formula, case, functional, remark, result
reaction Mo((CH3)3CN)(NH2)* → Mo((CH3)3CN)* + NH2* on Mo/N-terminated β-Mo2N(001), -, optB88-vdW//rev-vdW-DF2, the same calculation in rev-vdW-DF2 missed its lab check; the program warned about an electronic state, "forward barrier Ea,fwd, referenced to the adsorbed reactant 1.33 eV"
surface reaction cyclo[C(CH2CH3)(SiH3)CHCHCHCH](ads) → EtCp(ads) + SiH3(ads) on Ru/Si-terminated RuSi(110) (CsCl structure), -, r2SCAN+rVV10//rev-vdW-DF2, the same calculation in rev-vdW-DF2 missed its lab check; it probably has a faster way to split, "forward barrier Ea,fwd, referenced to the adsorbed reactant 1.20 eV; transition-state level on the energy profile, with the gas-phase reactant as zero -1.52 eV"
the reaction (CH3)3CNH* → (CH3)3CN* + H* on Al-terminated Al3Ta(110), -, RPBE//rev-vdW-DF2, -, "forward barrier Ea,fwd, referenced to the adsorbed reactant 1.30 eV"
the reaction Ru(dmpd)* → Ru(CH3C(CH)CHC(CH2)CH3)* + H* on Ru(0001), "dmpd: 2,4-dimethylpentadienyl", rev-vdW-DF2, this method missed its lab check, "forward barrier Ea,fwd, referenced to the adsorbed reactant 0.40 eV"
surface decomposition of CHNH2* to CNH2* + H* on the Al termination of θ-CuAl2(001), -, optB88-vdW//rev-vdW-DF2, the same calculation in rev-vdW-DF2 missed its lab check, "forward barrier Ea,fwd, referenced to the adsorbed reactant 1.69 eV"
the reaction Sc(acac)3* → Sc(acac)2* + acac* on Sc/Si-terminated ScSi(010) (axes c < a < b), acac: acetylacetonate, r2SCAN+rVV10//rev-vdW-DF2, the same calculation in rev-vdW-DF2 missed its lab check; the program warned about an electronic state, "forward barrier Ea,fwd, referenced to the adsorbed reactant 1.04 eV; transition-state level on the energy profile, with the gas-phase reactant as zero -4.57 eV"
CH2CHCHCCHCH(ads) → CHCHCCHCH(ads) + CH2(ads) on Cu(111), -, r2SCAN+rVV10//rev-vdW-DF2, the same calculation in rev-vdW-DF2 missed its lab check; the saddle has no imaginary mode on a rigid slab, "forward barrier Ea,fwd, referenced to the adsorbed reactant 1.45 eV"
elementary step CH3CH(CH)OH* + * → CH3C(CH)OH* + H* on Rh(111), -, r2SCAN+rVV10//rev-vdW-DF2, the same calculation in rev-vdW-DF2 missed its lab check; the slab's lower magnetic state isn't used, "forward barrier Ea,fwd, referenced to the adsorbed reactant 0.50 eV"